DFT results

Calculations on an O atom (in C5H8O2; bonded to H and C; donating an H bond to O) of reacted acetylacetone (enol) (turned into C6H11O2 (with CH3 from the slab, on Si)) on amorphous SiO2 slab with 2.1 –OSiMe3/nm² and 2.1 OH/nm² on its surface (coverage 0.69 per nm²) with HSE06 ΔSCF on r²SCAN+rVV10 geometries (remark: its lab check passed, but had no case like this; one small patch, and a learned potential made the glass; the surface is metastable, as it has a lower form; other products may be lower) yield an O 1s binding energy (referenced to the vacuum level of the adsorbate-free surface, calibrated to one measured line) of 537.72 eV and a ΔBE(O 1s) vs. the substrate peak of 0.18 eV.

Calculations on a surface O atom (bonded to H and 2 Hf, and to Al of the adsorbate; 0.1 Å above the adsorbate-free surface's top heavy atom; one of 2 alike) beside reacted AlCl3 (split into AlCl2 (on Hf and O) and Cl (on Hf)) on hydroxyl-covered monoclinic HfO2(001) with a bridging OH density of 7.6 × 10¹⁴ cm⁻² (coverage 0.95 per nm²) with r²SCAN ΔSCF on r²SCAN+rVV10 geometries (remark: its lab check passed, but had no case like this; other products may be lower) yield an O 1s binding energy (referenced to the vacuum level of the adsorbate-free surface, calibrated to one measured line) of 537.44 eV, a ΔBE(O 1s) vs. the substrate peak of 2.14 eV, an initial-state contribution to the O 1s core-level shift relative to the substrate peak of 0.93 eV and an O 1s XPS shift due to final-state effects, measured from the substrate's own peak of 1.21 eV.

With PBEsol ΔSCF on r²SCAN+rVV10 geometries, we obtain for an O atom (bonded to 2 Ta of the surface) of adsorbed atomic O on TaN(100) (cubic, clean, distorted) (coverage 0.65 per nm²) (remark: its lab check passed, but had no case like this; the thin slab distorts; the surface is metastable, as it has a lower form; a lower magnetic state wasn't used; the slab is probably too thin, so it may be 0.4 eV off; a bond of the surface opens) an O 1s binding energy (referenced to the Fermi level, calibrated to one measured line) of 530.55 eV.

With r²SCAN ΔSCF on r²SCAN+rVV10 geometries, we obtain for a surface O atom (bonded to Mo of the adsorbate; accepting an H bond from O; 2.0 Å above the adsorbate-free surface's top heavy atom) beside reacted MoF6 (turned into F6MoO (with O from the slab, on Zn)) on hydroxylated wurtzite ZnO(10-10), with 3.0 terminal OH, 3.0 bridging OH and 3.0 H2O per nm² (coverage 0.75 per nm²) (remark: its lab check passed, but had no case like this; other products may be lower; less sure, as electrons probably drifted into a level that the hole pulls down) an O 1s binding energy (referenced to the vacuum level of the adsorbate-free surface, calibrated to one measured line) of 536.20 eV, a ΔBE(O 1s) vs. the substrate peak of 1.25 eV and an O 1s XPS shift due to final-state effects, measured from the substrate's own peak of 0.34 eV.

With r²SCAN ΔSCF on r²SCAN+rVV10 geometries, we obtain for an O atom (bonded to Ru, and to Si of the surface; one of 2 alike) of intact adsorbed RuO4 on Si(110) with a full monolayer of H, one bound to each top Si atom (coverage 0.80 per nm²) (remark: its lab check passed, but had no case like this; at best metastable, as a reacted form is lower; a bond of the surface opens; less sure, as electrons probably drifted into a level that the hole pulls down) an O 1s binding energy (referenced to the vacuum level of the adsorbate-free surface, calibrated to one measured line) of 535.80 eV.

With RPBE ΔSCF on r²SCAN+rVV10 geometries, we obtain for an O atom (in CO; bonded to C) of the adsorbed product of the step CoCp(CO)2 → Co(C5H5)(CO)* + CO* on bare Al(111) (coverage 0.91 per nm²) (remark: its lab check passed, but had no case like this; the product may have lower forms) an O 1s binding energy (referenced to the Fermi level, calibrated to one measured line) of 532.53 eV.

With PBEsol ΔSCF on r²SCAN+rVV10 geometries, we obtain for an O atom (in OH; bonded to H, and to Pt of the surface) of reacted acetic acid (split into C2H3O (on O and Pt) and OH (on Pt)) on Pt(111), with a quarter layer of O in fcc hollows (2×2) (coverage 0.94 per nm²) (remark: other products may be lower) an O 1s binding energy (referenced to the Fermi level, calibrated to one measured line) of 529.50 eV.

With RPBE ΔSCF on r²SCAN+rVV10 geometries, we obtain for an O atom (bonded to C, and to Ti of the surface) of intact adsorbed HCHO on bare TiN (100) substrate (coverage 0.86 per nm²) (remark: its lab check passed, but had no case like this) an O 1s binding energy (referenced to the Fermi level, calibrated to one measured line) of 530.51 eV.